GaN (gallium mononitride) by RPBE -> computed bandgap 1.6 eV [experimental value: band gap = 3.4 eV (hexagonal)]
LaMn4Ga8 (I4/mmm) by PBEsol -> formation enthalpy -0.3 eV per atom
orthorhombic O6Pb2SbTa (No. 38) by HSE06@PBE -> computed bandgap 1.1 eV
C14 Mn2Ti by r2SCAN -> unit-cell edge length a 4.699 Å, lattice constant c 7.765 Å, mass per unit volume 7.055 g/cc, average nearest-neighbor distance 2.454 Å, shortest Ti nearest-neighbour distance 2.756 Å, distance from Ti to its farthest first-shell neighbor 2.910 Å [experimental value: a = 4.826, c = 7.924 Å (MgZn2 type (C14))]
Cr3Si (Pm-3n), +1% biaxial strain in the (110) plane by r2SCAN -> density of states within about 0.2 eV of the Fermi energy 0.662 states/eV per atom, elastic strain energy 3.786 meV/atom, mean biaxial stress (tension positive) 5.259 GPa
orthorhombic ScTaO4 (scandium orthotantalate) (No. 65), +0.8% biaxial strain in the (001) plane by MACE-MPA-0+D3(BJ) (machine-learned potential) -> elastic strain energy 1.718 meV/atom, mean biaxial stress (tension positive) 2.834 GPa
hexagonal SSeSn (No. 186) by r²SCAN+D3(BJ) -> mean atomic volume 25 Å^3/atom
dicesium tin hexaiodide double perovskite, +1% biaxial strain in the (110) plane, other dimensions held by PBE+D3 (remark: without LO-TO splitting) -> highest optical phonon frequency at Γ 143 cm^-1